At the rev-vdW-DF2 level, CHOH on Rh(111) (remark: this method missed its lab check) shows a formation energy (against CH4(g), H2O(g) and H2(g)) of 1.21 eV.
At the DD-PBE0 level, interstitial oxygen in low-density amorphous InGaZnO4 (5.24 g/cm³) (site forming a peroxide O–O dimer in charge state 0, first O bound to In (2.18, 2.21 Å), second to Ga (1.96 Å) and In (2.22 Å), Fermi energy at the conduction band edge, with respect to ½O2) (remark: a learned potential made the glass; not checked against measurements, and a related check on crystals missed; one site in one model) shows a formation energy (charge 0) of 0.64 eV and a formation energy (charge -2) of -3.07 eV.
According to rev-vdW-DF2, the AlH(acac) surface species on the (0001) facet of Ru (acac: acetylacetonate) (remark: this method missed its lab check) has a formation energy (against Al(s), CH4(g), H2O(g) and H2(g)) of 1.39 eV.
According to rev-vdW-DF2, Al(acac) adsorbed on Mo(110) (acac: acetylacetonate) (remark: this method missed its lab check) has a formation energy (against Al(s), CH4(g), H2O(g) and H2(g)) of 1.48 eV.